## Ge in Si(001) (strain −3%, Δμ_Sb = −0.32 eV)
LDA results
E_surf: 0.831 J/m²
chemical potential at which the surface clears: -0.830 eV
distance in chemical potential to a phase boundary: 0.51 eV
segregation energy E_seg: -0.0532 eV